DFT results

| Compound | Theory | Remark | Reaction energy (each species adsorbed separately) [eV] |
|---|---|---|---|
| surface reaction CH3C(CH)N(a) → CH3CN(a) + CH(a) on NiSi(010) terminated by both Ni and Si atoms (cell with b < a < c) | RPBE//rev-vdW-DF2 | not checked against measurements | -0.05 |